Computed values

compound	space group	method	result	measured
NaTiOF$_{3}$	P2$_{1}$/c	r²SCANh	computed lowest direct bandgap 4.12 eV; ρ 3.14 g/cc; energy relative to competing phases 36 meV/atom	-
NaVCl$_{6}$	C2/c	HSE06 hybrid DFT	computed lowest direct bandgap 1.83 eV	-
Y$_{5}$Bi$_{2}$O$_{6}$F$_{9}$	Cmc2$_{1}$	HSE06 hybrid DFT	computed lowest direct bandgap 4.81 eV	-
Si$_{3}$As$_{4}$	P2$_{1}$/m	HSE06 hybrid DFT	computed lowest direct bandgap 1.77 eV	-
Tl$_{2}$HgSe$_{2}$	I4/mmm	HSE06 hybrid DFT	computed lowest direct bandgap 0.58 eV	-
AlHfNbO$_{6}$	P4$_{2}$nm	SCAN	computed lowest direct bandgap 2.82 eV	-
InGaSe2	P63mc	HSE06+D3	computed lowest direct bandgap 1.29 eV; computed band-gap energy (incl. SOC) 1.26 eV; ρ 5.50 g/cc; energy relative to competing phases 32 meV/atom	-
Re$_{2}$SiP$_{2}$	P-4c2	HSE06 hybrid DFT	computed lowest direct bandgap 1.08 eV	-
Be2GeCN4	I-4	HSE06 hybrid DFT	computed lowest direct bandgap 4.71 eV; computed band-gap energy (incl. SOC) 4.70 eV	-
Li$_{2}$MgTiO$_{4}$	Pc	HSE06 hybrid DFT	computed lowest direct bandgap 6.93 eV	-
MgMnTeO$_{6}$	P4$_{2}$nm	HSE06 hybrid DFT	computed lowest direct bandgap 2.68 eV; computed band-gap energy (incl. SOC) 2.12 eV; ρ 5.48 g/cc; energy relative to competing phases 28 meV/atom	-
RhTa5O10F8	P-1	HSE06 hybrid DFT	computed lowest direct bandgap 3.78 eV; computed band-gap energy (incl. SOC) 3.71 eV	-
Sr4In2S5	R-3m	HSE06 hybrid DFT	computed lowest direct bandgap 1.96 eV	-
Ag$_{3}$CuZnBeSi$_{2}$Se$_{7}$S	P1	HSE06 hybrid DFT	computed lowest direct bandgap 2.26 eV	-
RaHfO$_{3}$	Pm-3m	HSE06 hybrid DFT	computed lowest direct bandgap 5.25 eV; computed band-gap energy (incl. SOC) 5.02 eV; ρ 10.05 g/cc; energy relative to competing phases -52 meV/atom	-
stannite Cu2HgGeS4	I-42m	HSE06 hybrid DFT	computed lowest direct bandgap 1.09 eV	Cu2HgGeS4 (high-temperature orthorhombic, Pmn21): band gap = 1.6 eV
chalcopyrite MgGeSb$_{2}$	-	r²SCAN+rVV10	computed lowest direct bandgap 0.75 eV	-
Ge$_{3}$SiS$_{8}$	C2	optB86b-vdW	computed lowest direct bandgap 1.47 eV	-
Mg$_{3}$CdSb$_{4}$	P2$_{1}$	HSE06 hybrid DFT	computed lowest direct bandgap 1.38 eV	-
Ge$_{3}$Te$_{2}$Cl$_{6}$	P-1	r²SCAN+rVV10	computed lowest direct bandgap 1.05 eV	-
MgBeO2	I-42d	HSE06 hybrid DFT	computed lowest direct bandgap 6.54 eV; ρ 3.02 g/cc; energy relative to competing phases 141 meV/atom	-
CuPS	P61	r²SCAN+rVV10	computed lowest direct bandgap 0.73 eV	-
SrCaTa$_{2}$Nb$_{2}$O$_{12}$	P2$_{1}$	r²SCANh	computed lowest direct bandgap 4.55 eV; computed band-gap energy (incl. SOC) 4.54 eV; ρ 6.28 g/cc; energy relative to competing phases 9 meV/atom	-
Th$_{6}$Ni$_{5}$Bi$_{8}$	I-4	HSE06 hybrid DFT	computed lowest direct bandgap 0.88 eV; computed band-gap energy (incl. SOC) 0.45 eV	-